Computed values

When C9H6FeO8 in P-1 is calculated with HSE06+D3(BJ), the theoretical band gap is 3.66 eV. We ran PBEsol+DMFT on TiIrSi in Pnma (-1% uniaxial strain along [001]) and found that its theoretical band gap is 0.00 eV. We ran PBEsol on TiMo3S2Se4Te2 in P3m1 and found that its theoretical band gap is 0.00 eV. We ran r2SCANh on SnH3Br in Pmn21 and found that its theoretical band gap is 4.80 eV. We ran r2SCAN on Ti6SnBi2 in P-62m (on the lattice of Zr6SnBi2) and found that its theoretical band gap is 0.00 eV. We ran DD-PBE0 on CO2 in R-3m and found that its theoretical band gap is 12.03 eV. We ran PBEsol on Ba2CdB2O6 in R-3m and found that its theoretical band gap is 3.15 eV. We ran r2SCAN+D3(BJ) on MnO4 in P2/m (spins alternating (100) planes) and found that its theoretical band gap is 0.00 eV. When CaPbF6 in R-3 is calculated with r2SCAN+D3(BJ), the theoretical band gap is 3.05 eV. When C56H62Sn2 in P-1 is calculated with r2SCAN+D3(BJ), the theoretical band gap is 1.39 eV. When C10H8BrN3O2 in P21/m (-2% biaxial strain in the (001) plane) is calculated with r2SCAN, the theoretical band gap is 2.49 eV. When ZnTe in I4/m is calculated with DD-RSH-CAM, the theoretical band gap is 2.40 eV. When ZnTe (phase not stated) is measured, the band gap is 2.26 eV (300 K, direct; zincblende and wurtzite not distinguished). When In4Ga2Te3Se3 in P3m1 (at 4 GPa) is calculated with TASK, the theoretical band gap is 1.09 eV. We ran HSE06 on Mg3SnSe2Te2 in R3m (+2.4% biaxial strain in the (11-20) plane, other dimensions held) and found that its theoretical band gap is 0.85 eV. When CeWO4 in C2/c is calculated with HSE06 (remark: doubtful), the theoretical band gap is 0.98 eV. When La2ScInO6 in P21/c (at 3 GPa) is calculated with GW (G0W0@r2SCAN), the theoretical band gap is 5.65 eV.